First-principles data

Task: estimate the GGA-PBE result for NiCoSi4(101) surface (space group P4/mmm) (9.2 Å film) (remark: doubtful: it includes the strain energy of another functional's geometry).
Answer: specific surface energy 1.24 J/m2